Computed values

[r2SCAN] Sr₅ZnTl₄ intermetallic [P4/mmm]: formation energy = -0.44 eV atom⁻¹
[r2SCAN] YZrN₂ (yttrium zirconium nitride) [R3̄m]: current spin polarisation (positive for majority spin) = 0.00 %, minimum plasma frequency over all directions = 5.93 eV, maximum plasma frequency over all directions = 6.35 eV, bulk resistivity times mean free path, ρ0λ = 12.2 10⁻¹⁶ Ω m², best-axis ρλ product = 11.0 10⁻¹⁶ Ω m², ρ × λ (worst-case axis) = 12.9 10⁻¹⁶ Ω m²